First-principles data

Co1 Ge2 Y1 (Cmcm) by PBEsol + Boltzmann transport (remark: the same calculation in r2SCAN missed its lab check) → electron mean free path in the a direction at 295 K, as the ρλ product over the electron-phonon resistivity 6.33 nm, b-axis electron mean free path at 295 K, ρλ/ρ$_{ph}$ 5.74 nm, c-axis electron mean free path at 295 K, ρλ/ρ$_{ph}$ 6.44 nm, current-weighted electron mean free path along the a axis at 295 K 6.75 nm, λ$_e$ along b (current-weighted, T = 295 K) 6.13 nm, electron mean free path along [001], weighted by contribution to the current, at 295 K 6.66 nm